## a-Ga-Zn-O (cation ratio Ga:Zn = 2:1), Ga atom (bonded to 5 O at 1.85 to 2.07 Å), defect-free quenched configuration #3
HSE06 on r2SCAN geometries results
remark: such values missed their lab check; a learned potential made the glass
⁷¹Ga quadrupole coupling constant (C_Q): 19.9 MHz

## uncovered (111) face of aluminum, band of the C-O stretch of CO bonded to Mo (the higher in wavenumber of 2 such; one mode per cell) at the reacting site after the step Mo(CO)6 → Mo(CO)5* + CO*, 1.1 nm² supercell
GGA-PBEsol results
remark: the product may have lower forms
d<sub>avg</sub> of the bonds involved in the stretching mode: 1.156 Å

## dissociation of adsorbed (CH3)2NNH2 into adsorbed CH3N(CH2)NH2 and H on CO-precovered Ir(111) (7.8 CO per nm²), surface cell area 1.03 nm²
harmonic transition-state theory on rev-vdW-DF2 results
remark: this method missed its lab check on clean surfaces' barriers; the layer rearranges into a higher form than its reference, and a lower one may exist; any barrier to entering the layer is left out; may be too fast, as any rise to the separated fragments isn't counted
log10 of the reactive sticking probability at 300 °C, assuming no blocking by the layer: -4.9

## crystalline LaCl<sub>3</sub> (P63/m), etch reaction LaCl3(s) + HBr(g) → LaCl2Br(g) + HCl(g)
ωB97M-V//r2SCAN+rVV10 results
remark: only r2SCAN+rVV10 has a lab check's verdict
energy of the overall reaction per atom removed: 3.74 eV

## InAl3As4 (P-43m), Sn on In's site, an ordered alloy
r²SCAN results
number of unpaired spins in charge state +1: 0.0
number of unpaired spins in charge state 0: 1
on-site magnetic moment of Sn in the 0 charge state, integrated over the PAW sphere: 0.13 μ_B

## amorphous SiO<sub>2</sub> with a surface OH density of 4.1 nm⁻², band of the symmetric C-H stretch of CH3 bonded to N (one mode per cell) at the reacting site after the step (O)2Hf(NEtMe)2* + H2O → (O)2Hf(NEtMe)(OH)* + HNEtMe (earlier: Hf(NEtMe)4 binds at O-H and loses NEtMe as HNEtMe, then the grafted group loses NEtMe as HNEtMe to another O-H), 1.5 nm² supercell
r2SCAN+rVV10 results
remark: one small patch, and a learned potential made the glass; the product may have lower forms
d<sub>avg</sub> of the bonds involved in the stretching mode: 1.098 Å
longitudinal interatomic force constant (Cartesian IFC) of the bond: 28.3 eV/Å²

## (Bi, Li) co-doped CaTiO<sub>3</sub> perovskite (1 Bi and 1 Li on Ca sites per 8 f.u.), Pm-symmetry configuration, lowest in energy of those found, stress σ = 0
r2SCAN+rVV10 results
remark: not checked against measurements
effective co-ordination number of bismuth: 7.7
largest bismuth shift from the ideal position: 0.36 Å
average bond length d<sub>av</sub> of Li: 2.078 Å
minimum bond length around Li: 2.043 Å
effective co-ordination number of lithium: 3.9
largest lithium shift from the ideal position: 0.65 Å

## rutile TiO<sub>2</sub> (#136), Co<sub>Ti</sub>, charge -1, spin 2, about D2h symmetry, nucleus: Co with 6 O at 1.97 to 2.01 Å, part of the defect and with the most spin
DD-PBE0 on HSE06 geometries results
remark: not checked against measurements; the ground state is unsure
⁵⁹Co nuclear quadrupole coupling constant: 207 MHz

## wurtzite ZnO, Cu<sub>Zn</sub>-Li<sub>i</sub> pair, charge +1, spin 1/2, about C1 symmetry, nucleus: O with 1 Cu at 1.87 Å and 3 Zn at 1.97 to 2.00 Å, 1.87 Å from the atom with the most spin
HSE results
atomic p spin population ρ<sub>p</sub> (PAW sphere): 0.049 electrons

## substitutional F at the O site in a-InGaZnO with In:Ga:Zn = 4:2:3
HSE results
remark: a learned potential made the glass; not checked against measurements; a lower hop is often missed; one hop doesn't show how mobile it is
site-to-site standard deviation of the lowest single-hop migration barrier of F in charge state +1: 0.37 eV

## gaseous Si(OH)(OMe)2, name: hydroxodimethoxosilicon
binary-encounter-Bethe (BEB) theory on Hartree-Fock orbitals with an ωB97M-V threshold results
remark: this method missed its lab check
maximum of the total ionization cross section σ<sub>ion</sub>(E) for electron collisions: 12.7 Å²

## 5-atom Pd cluster on TiN(111) terminated by a complete O layer at the positions of the next N layer, lowest total energy among the structures sampled, no cluster-surface reaction
r2SCAN+rVV10 results
remark: this method missed its lab check; this method wrongly makes the bulk metal magnetic; an idealized termination
formation energy per atom relative to the bulk metal: 1.82 eV